DFT results

Crystal  Space group  Theory  Average distance between Nb and its 7 nearest neighbours [Å]
Nb₂PtTe₆  C2/m, #12  r2SCAN+rVV10  2.843